When Li3TaMo2Os2Ir4 (space group Immm) is calculated with r2SCAN+rVV10, the modulus of elasticity in shear is 118 GPa and the tensile modulus is 307 GPa.
When layered LiCoO2 (space group R-3m) (element: O, hole: whole) is calculated with r2SCAN, with a whole hole, the O K-edge energy at the first inflection point (full core hole) is 530.7 eV, the position of the lowest-energy peak in the oxygen K-edge X-ray absorption spectrum calculated with a full 1s core hole is 531.1 eV, the full-core-hole (FCH) O 1s photoabsorption cross section at the lowest-energy peak is 1.624 Mb and the position of the most intense feature in the oxygen K-edge spectrum calculated with a full 1s hole is 531.1 eV.